At the r2SCAN level, Zn3AgPt4Ba2 (space group #115) shows a calculated electronic band gap Eg with SOC included of 0.00 eV.

At the r2SCAN level, PtNiV (space group #59) shows a calculated electronic band gap Eg with SOC included of 0.00 eV.

According to HSE06, BiRh2Sb (space group #14) has a calculated electronic band gap Eg with SOC included of 0.00 eV.

At the r2SCAN level, Au2La13 (space group #2) shows a calculated electronic band gap Eg with SOC included of 0.00 eV.

According to r2SCAN, Mo6VTa (space group #65) has a calculated electronic band gap Eg with SOC included of 0.00 eV.

At the r²SCAN+rVV10 level, ZnAu3Ba2Sb4 (space group #115) shows a calculated electronic band gap Eg with SOC included of 0.00 eV.

At the r2SCAN level, Cu2PaF8 (space group I-42m) shows a calculated electronic band gap Eg with SOC included of 0.00 eV.

According to r2SCAN, Al2ZnPt4Mg (space group #166) has a calculated electronic band gap Eg with SOC included of 0.00 eV.

According to r2SCAN, Ir2Mg4LaCa (space group #38) has a calculated electronic band gap Eg with SOC included of 0.00 eV.

According to HSE06, In2AuSe (space group #36) has a calculated electronic band gap Eg with SOC included of 0.00 eV.

At the r2SCAN level, AlZnAu6Ba2 (space group #166) shows a calculated electronic band gap Eg with SOC included of 0.00 eV.

According to r²SCAN+rVV10, Rb2MgU2S6 (space group C2/m) has a calculated electronic band gap Eg with SOC included of 0.00 eV.

At the r2SCAN level, PtFe3Sb8 (space group #10) shows a calculated electronic band gap Eg with SOC included of 0.00 eV.

At the HSE06 level, HgNi2S3 (space group P-3m1) shows a calculated electronic band gap Eg with SOC included of 0.00 eV.

At the r2SCAN level, Zn11PtSr (space group #12) shows a calculated electronic band gap Eg with SOC included of 0.00 eV.

According to r2SCAN, Al2ZnHf2 (space group #12) has a calculated electronic band gap Eg with SOC included of 0.00 eV.

At the r²SCAN+rVV10 level, Bi2SnLa4 (space group #122) shows a calculated electronic band gap Eg with SOC included of 0.00 eV.

At the r2SCAN level, Fe11WY (space group #44) shows a calculated electronic band gap Eg with SOC included of 0.00 eV.

According to HSE06, Ti7WN8 (space group Fm-3m) has a calculated electronic band gap Eg with SOC included of 0.00 eV.

At the r²SCAN+rVV10 level, Al2CaSr2Sb4 (space group #12) shows a calculated electronic band gap Eg with SOC included of 0.00 eV.

At the r2SCAN level, Pt4InB (space group C2/c) shows a calculated electronic band gap Eg with SOC included of 0.00 eV.

At the r2SCAN level, AgCuHf2 (space group #99) shows a calculated electronic band gap Eg with SOC included of 0.00 eV.

At the r²SCAN+rVV10 level, BiCs4SbCl12 (space group #141) shows a calculated electronic band gap Eg with SOC included of 0.72 eV.

According to r2SCAN, Ag2SrLi2Sb2 (space group #166) has a calculated electronic band gap Eg with SOC included of 0.00 eV.